Simulation summary

1. the gas-phase dissociation GaMe(OSiH3) → GaMe + SiH3O: B2GP-PLYP-D3(BJ)//ωB97X-D3(BJ) (remark: not checked against measurements) D_0 3.27 eV
2. pseudomorphic Ti/Ta(110), 3 monolayers: r²SCAN+rVV10 surface work function 4.07 eV, shortest adlayer–Ta(substrate) interatomic distance, first adlayer 2.80 angstrom, magnitude of the topmost atomic layer's Hirshfeld magnetic moment per atom (spin only) 1.27 μB, first moment of the top layer's d-projected DOS relative to E_F 1.30 eV
3. the aqueous equilibrium [Ga(HO2)(H2O)5]²⁺ ⇌ [Ga(HO2)(OH)(H2O)4]⁺ + H⁺, ligand, in any protonation state: peroxide: PBE0-D3(BJ)/SMD//B3LYP-D4 with no outer waters and a literature proton hydration energy (remark: the same calculation in ωB97M-V/SMD missed its lab check; the method's mean absolute error on like measurements is 4.1 log units) −log₁₀ K_a (T = 25 °C) 0.6
4. gaseous BMeCl2⁻, doublet, anion of: dichloro(methyl)borane: ωB97X-D3(BJ) (remark: the ion is at best metastable) zero point energy (ZPE) 1.134 eV, ω_min (harmonic) 204 cm-1, maximum harmonic wavenumber ν̃_max 3102 cm-1
5. gas-phase dissociation SnMe3(CH2SiMe3) → SnMe3 + CH2SiMe3: r²SCAN-D4//ωB97X-D3(BJ) (remark: not checked against measurements) D_0 2.73 eV
6. initially bare TiN(111), ending in Ti, after replacing 1.1 N per nm² by 3 Cl each, 0.93 nm² cell: r²SCAN+rVV10 (remark: its electronic state is in doubt) broken back-bond count per simulation cell 0.0
7. a-InGaO (In:Ga = 3:1), O atom (bonded to 3 In at 2.11 to 2.19 Å), defect-free, quenched sample 3: r²SCAN with semicore states (remark: such values missed their lab check; a learned potential made the glass) ¹⁷O C_Q 4.51 MHz
8. hexagonal germanium dioxide, Mo interstitial: r²SCAN with HSE06 band edges (remark: a lower state may be missing; less sure for a partly filled d or f shell; an unsure finite-size correction; the carriers may be the host's own; a charge may not be stable; the host's gap may be too narrow) E(6+/5+) - E_VBM 0.66 eV, E_CBM - E(6+/5+) 4.82 eV
9. cyclo-CH(CH2CH3)CH2CH2CH2CH2/NiAl(110) (Al/Ni termination): rev-vdW-DF2 (remark: this method missed its lab check on binding energies) adsorption Gibbs free energy ΔG_ads(T, p) at T = 200 °C and p = 10 Pa, harmonic approximation 0.67 eV, adsorption Gibbs free energy ΔG_ads(T, p) at T = 300 °C and p = 10 Pa, harmonic approximation 0.92 eV, adsorption Gibbs free energy ΔG_ads(T, p) at T = 400 °C and p = 10 Pa, harmonic approximation 1.16 eV
10. amorphous Si3N4, surface groups: 4.3 NH2/nm² + 4.3 NH/nm², reaction [C2H2N3]* + HfCp(NMe2)3 → NMe2* + [C2H2N3]Hf(C5H5)(NMe2)2 (HfCp(NMe2)3 = (cyclopentadienyl)tris(dimethylamido)hafnium) at a full inhibitor layer of 1,2,4-triazole (bound by triazole + NH2* → C2H2N3* + NH3; 3.4 per nm²), less one molecule per cell,, 1.16 nm² cell: rev-vdW-DF2//r²SCAN+rVV10 (remark: not checked against measurements; a lower path may exist; its edge-sharing tetrahedra may be unusually reactive; one patch of a glass that a learned potential made; the slab has a lower form) transition-state energy relative to the separated reactants 1.21 eV, reaction barrier from the adsorbed state 2.27 eV
11. SiO2 glass with six Si atoms per OH group (represented by Si36O75H6), reaction Si-OH + NH3 → Si-NH2 + H2O of one molecule with one Si-OH bond, at one 1.61 Å bond picked for a low transition state, with the attacked Si bonded to 4 O, and the leaving O to 1 H and 1 Si at an angle of 131° to the bond: rev-vdW-DF2 on r²SCAN+rVV10 geometries (remark: barely checked against measurements; the glass is a bond-switching model; other bonds change too; probably about 0.2 eV too low, to judge by coupled cluster on molecules; the highest of 2 saddles) reaction barrier measured from the free molecule and the empty glass 0.84 eV, activation barrier ΔE‡ referenced to the molecule's most stable precursor state at the bond 1.09 eV
12. gas-phase reaction AlMe3(SMe2) → AlMe3 + Me2S: a collision-limit estimate on ωB97M(2)//PBE0-D3(BJ) (remark: not checked against measurements) common logarithm of an upper bound on the high-pressure-limit rate constant in s⁻¹ at 200 °C 10.2, common logarithm of an upper bound on the high-pressure-limit rate constant in s⁻¹ at 300 °C 11.4, common logarithm of an upper bound on the high-pressure-limit rate constant in s⁻¹ at 400 °C 12.3
13. gas-phase ion-pair formation e⁻ + BCl3(NHMe2) → BCl2(NHMe2)⁺ + Cl⁻ + e⁻: ωB97M-V//ωB97X-D3(BJ) (remark: not checked against measurements) 0 K thermochemical threshold energy 6.60 eV
14. gas-phase reaction Al(N(CH3)2)(CH3)2 → Al(CH3)2 + N(CH3)2: rev-vdW-DF2//PBE0-D3(BJ) (remark: not checked against measurements) enthalpy change for the reaction at 298 K 374.8 kJ mol⁻¹
15. a-InGaO (In:Ga = 1:1), O atom (neighbours Ga at 1.86 Å (which has 3 O), Ga at 1.94 Å (5 O), In at 2.07 Å (7 O); 3.32 Å from the defect) at an O vacancy (charge 0; the missing O was bonded to 1 In and 2 Ga; nearest metals Ga at 1.6 Å, In at 1.6 Å, Ga at 2.7 Å, Ga at 3.0 Å and In at 3.2 Å), 1 eV broadening, energy scale calibrated to ZnO's measured peak: r²SCAN with a full core hole (remark: not checked against measurements; a learned potential made the glass) oxygen K-edge photoabsorption cross section at peak 1 of 3 0.74 Mb, cross section at the 2nd of 3 maxima in the O K-edge NEXAFS 0.76 Mb, O K-edge XANES intensity at the top of peak 3 of 3 (as a cross section) 0.99 Mb
16. (10-14)[1-210] symmetric tilt GB in hcp Hf: r²SCAN + Landauer transport (remark: this method missed its lab check) area-specific resistance 2.64 fΩ m², mean electron reflectance 60.1 %, area-normalized Landauer conductance 0.2281 ×10¹⁵ S/m²
17. H_i near the a-HfO2/a-InGa3Zn2O8 interface, 1.9 Å into the amorphous InGa3Zn2O8 from interface 2, bonded to 1 O at charge +1, bonded to 1 In at charge -1, Fermi level at the VBM of amorphous InGa3Zn2O8, against H2 molecules: DFT-r2SCAN (remark: one site in one model; not checked against measurements) E_form(q = -1) 3.15 eV
18. *SiI4 → *SiI3 + *I on NiSi2(111) (Si-terminated): r²SCAN+rVV10//rev-vdW-DF2 (remark: the same calculation in rev-vdW-DF2 missed its lab check) apparent activation energy relative to the gas-phase reactant -0.68 eV
19. boron nitride in P-6m2: RPBE//rev-vdW-DF2 (remark: not checked against measurements) free energy of formation from α-rhombohedral boron and N2 gas (1 bar) at 200 °C, harmonic approximation -0.863 eV per atom, free energy of formation from α-rhombohedral boron and N2 gas (1 bar) at 300 °C, harmonic approximation -0.817 eV per atom, free energy of formation from α-rhombohedral boron and N2 gas (1 bar) at 400 °C, harmonic approximation -0.771 eV per atom
20. amorphous In-Ga-Zn oxide (In:Ga:Zn = 5:1:6), O atom (bonded to 1 In and 2 Zn; 3.87 Å from the defect) at interstitial H (charge +1; as a hydroxyl; nearest metals Zn at 2.2 Å, Zn at 2.3 Å, Zn at 2.4 Å, In at 2.8 Å and In at 2.9 Å): DFT-r2SCAN (remark: such values missed their lab check; a learned potential made the glass) ¹⁷O C_Q -2.27 MHz, asymmetry parameter η of the electric field gradient tensor 0.58
21. process e⁻ + Co(SiH3)(CO)2 → Co(CO)2 + SiH3⁻ (dissociative attachment, gas phase): PBE0-D3(BJ)//ωB97X-D3(BJ) (remark: not checked against measurements; the double hybrid and the other functionals disagree; a ground state's spin is unsure) 0 K thermochemical threshold energy 0.61 eV
22. diamond cubic silicon, substitutional Ti dopant, charge -1, spin 1/2, about D2d symmetry, nucleus: Si with 3 Si at 2.33 to 2.34 Å and 1 Ti at 2.50 Å, 2.5 Å from the atom with the most spin, mean of 4 alike: DFT-HSE06 (remark: sensitive to the k-mesh; the isotropic part lacks core polarization) isotropic ²⁹Si hyperfine parameter A_iso 35.8 MHz, ²⁹Si dipolar hyperfine coupling T (A∥ = a_iso + 2T) 1.52 MHz
23. free-standing (110) film of 3 cation layers cut from zinc blende (F-43m) ZnO, indexed on a 4.5 × 4.5 × 4.5 Å cell, bare: PBEsol on r²SCAN+rVV10 geometries (remark: not checked against measurements) surface energy σ (mean of both faces) 1.08 J/m^2, energy relative to bulk wurtzite (P63mc) 670.1 meV per cation, energy of the crystal that it was cut from relative to the bulk wurtzite (P63mc) phase 13.9 meV per cation, magnitude of the vacuum-level step across the film 0.00 eV
24. gas-phase silylation RhCp(CO)2 + SiH4 → Rh(SiH3)(CO)2 + CpH: transition-state theory with Eckart tunneling on ωB97M-V//ωB97X-D3(BJ) (remark: not checked against measurements; a lower saddle may exist) common logarithm of the limiting high-pressure reaction probability per collision at 100 °C -23.4, common logarithm of the limiting high-pressure reaction probability per collision at 200 °C -19.4, common logarithm of the limiting high-pressure reaction probability per collision at 300 °C -16.7, common logarithm of the limiting high-pressure reaction probability per collision at 400 °C -14.8
25. dissociation of adsorbed HF into adsorbed F and H on Rh(111): RPBE//rev-vdW-DF2 (remark: not checked against measurements) reaction energy E_rxn, non-interacting separate adsorbates 0.13 eV
26. clean Pt(111) surface, C atom (in C9H9O3Ru; bonded to O and Ru) of the adsorbed product of the step Ru(dmbd)(CO)3 → C9H9O3Ru* + H* (Ru(dmbd)(CO)3 dissociates at a C-H bond of one of the diene's methyls; dmbd = 2,3-dimethylbutadiene), coverage 0.94 per nm²: r²SCAN ΔSCF on r²SCAN+rVV10 geometries (remark: its lab check passed, but had no case like this; the program warned about the relaxation's electronic state; the product may have lower forms) Fermi-referenced C 1s XPS binding energy calibrated to a single measured peak 286.38 eV
27. dissociative electron ionisation of an isolated TiH3Cl molecule giving neutral TiH2Cl, H⁺ and 2 outgoing electrons: r²SCAN-D4//ωB97X-D3(BJ) (remark: not checked against measurements) 0 K thermochemical threshold energy 16.02 eV
28. RuCp2 adsorbed on α-cristobalite SiO2(101) with 4.9 F per nm², coverage 0.61 per nm², intact: r²SCAN+rVV10 sum of the net atomic Bader charges over the adsorbate 0.03 e, vacuum level shift upon adsorption -0.15 eV
29. Al,V-codoped polar orthorhombic HfO2 (Pca2₁) with 6.25% Al and 6.25% V on the cation sites, stress-free, one quasi-random Hf28Al2V2O64 cell, single domain, axis 1 the long one and 3 along the polarization as counted from fluorite: r²SCAN+rVV10 (remark: not checked against measurements) d33,f (clamped film, along c) -4.75 pm/V
30. 2×1-reconstructed clean Si(001), reaction AsH3(g) → AsH2* + H* (dissociative adsorption; AsH2 goes to the Si atom and H to the Ge atom) at the two atoms of one dimer (bare Si and bare Ge), 2.36 nm² cell: r²SCAN+rVV10 R(As-Si) in the transition-state geometry, new bond 2.39 angstrom, R(H-Ge) in the transition-state geometry, new bond 2.05 angstrom, d(As–H) at the TS (bond cleaved) 1.68 angstrom, lower bound on the size of the imaginary frequency along the reaction coordinate at the TS 861 cm-1
31. gaseous Al(EtCp)Me, name: (ethylcyclopentadienyl)(methyl)aluminium: binary-encounter-Bethe (BEB) theory on Hartree-Fock orbitals with an ωB97M-V threshold (remark: not checked against measurements) maximum total electron ionization cross section σ_max 22.4 Å², electron energy at the ionization cross section maximum 69 eV
32. the gas-phase dissociative ionization e⁻ + GeCl2(NMe2)2 → GeCl2(NMe2)⁺ + NMe2 + 2 e⁻: PBE0-D3(BJ)//ωB97X-D3(BJ) (remark: not checked against measurements) 0 K thermochemical threshold energy 10.23 eV